When Y3InSb4O16 (space group #3) (temperature: 300, carriers: electrons, doping: 19) is calculated with r2SCAN meta-GGA, the AMSET input high-frequency relative permittivity is 4.0, the ε_static as supplied to AMSET is 13.7, the effective polar optical phonon energy is 57 meV and the longitudinal modulus used as AMSET input is 233 GPa.
We ran perturbation theory (r2SCAN) on TlScTe2 (space group R-3m) (temperature: 600, bands: hse06, carriers: electrons, doping: 19) and found that its AMSET input high-frequency relative permittivity is 11.0.
When Sc2O2S (space group #164) (temperature: 300, carriers: holes, doping: 19) is calculated with r2SCAN meta-GGA, the AMSET input high-frequency relative permittivity is 5.8, the ε_static as supplied to AMSET is 17.9, the effective polar optical phonon energy is 65 meV and the longitudinal modulus used as AMSET input is 256 GPa.
When Lu4C3 (space group #220) (temperature: 600, bands: hse06, carriers: electrons, doping: 19) is calculated with perturbation theory (r2SCAN), the AMSET input high-frequency relative permittivity is 13.9.
When BaAlSiH (space group #156) is calculated with perturbation theory (r2SCAN), the AMSET input high-frequency relative permittivity is 12.1.
We ran perturbation theory (r2SCAN) on Li2Mg2Se3 (space group #166) (temperature: 300, bands: hse06, carriers: holes, doping: 19) and found that its AMSET input high-frequency relative permittivity is 5.1.
We ran r2SCAN meta-GGA on CuBe2BS4 (space group #31) (temperature: 300, carriers: holes, doping: 19) and found that its AMSET input high-frequency relative permittivity is 6.1, its ε_static as supplied to AMSET is 7.8, its effective polar optical phonon energy is 74 meV and its longitudinal modulus used as AMSET input is 200 GPa.
We ran r2SCAN meta-GGA on SrZn4O5 (space group #38) (temperature: 300, carriers: electrons, doping: 19) and found that its AMSET input high-frequency relative permittivity is 4.1, its ε_static as supplied to AMSET is 10.2, its effective polar optical phonon energy is 61 meV and its longitudinal modulus used as AMSET input is 182 GPa.
When spinel-type BeP2N4 (temperature: 300, bands: hse06, carriers: electrons, doping: 19) is calculated with perturbation theory (r2SCAN), the AMSET input high-frequency relative permittivity is 5.0.
We ran perturbation theory (r2SCAN) on ZnBe4S5 (space group Cmc21) (temperature: 300, bands: hse06, carriers: holes, doping: 19) and found that its AMSET input high-frequency relative permittivity is 5.1.
When PdPtSeBr2 (space group Cm) (temperature: 300, bands: hse06, carriers: electrons, doping: 19) is calculated with perturbation theory (r2SCAN), the AMSET input high-frequency relative permittivity is 8.5.
When demicheleite-(Cl) (BiSCl) (space group #62) (temperature: 300, bands: hse06, carriers: electrons, doping: 19) is calculated with perturbation theory (r2SCAN), the AMSET input high-frequency relative permittivity is 6.6.
When NaLiCo2S4 (space group #164) (temperature: 300, bands: hse06, carriers: holes, doping: 19) is calculated with perturbation theory (r2SCAN), the AMSET input high-frequency relative permittivity is 10.6.